AlYSi (P6$_3$/mmc, no. 194)
functional: r2SCAN
bulk modulus K: 89 GPa